DFT results

TASK predicts that VSc2AsO8 (I-4) (remark: doubtful) has a hole mass (harmonic mean over directions) of 2.571 m_e. MS0 gives germanium disulfide (I-42d) (under biaxial strain of +1% in the (100) plane) (remark: doubtful) a hole mass (harmonic mean over directions) of 0.759 m_e. optB88-vdW gives tetragonal WO3 (P4/ncc) (remark: doubtful: the cell's symmetry or starting geometry may have kept it from a lower structure) a hole mass (harmonic mean over directions) of 1.620 m_e. PBEsol predicts that NaKCsAs (P-3m1) (remark: doubtful) has a hole mass (harmonic mean over directions) of 0.993 m_e. r²SCAN+D3(BJ) predicts that SAsF3 (Pnma) has a hole mass (harmonic mean over directions) of 2.631 m_e. LDA gives C2Cl4N3P (Cmcm) (under 1.5 GPa) a hole mass (harmonic mean over directions) of 1.319 m_e. rMS-RPBEl predicts that BaSb3 (P21/c) has a hole mass (harmonic mean over directions) of 0.419 m_e and a median energy of the optical transitions of 2.109 eV. r²SCAN predicts that anti-K2NiF4-type K4OBr2 (+3% [110] uniaxial strain, lateral dimensions fixed) (remark: doubtful) has a hole mass (harmonic mean over directions) of 1.685 m_e. r²SCAN+D3(BJ) predicts that Ga2STe2 (C2/m) (applied [001]–[010] shear of +2.4%) has a hole mass (harmonic mean over directions) of 0.406 m_e, an energy relative to the unstrained cell of 0.479 meV/atom and a shear stress of 0.212 GPa. r²SCAN gives AgGaSe2O8 (C2/m) (remark: doubtful) a hole mass (harmonic mean over directions) of 4.361 m_e. non-SCC DFTB+LJ (tight binding) predicts that C10H12N2 (P21/c) (under 2 GPa) (remark: doubtful) has a hole mass (harmonic mean over directions) of 8.449 m_e. LDA gives α-lithium nitride (+2.4% biaxial (0001) strain at constant perpendicular cell length) a hole mass (harmonic mean over directions) of 1.331 m_e.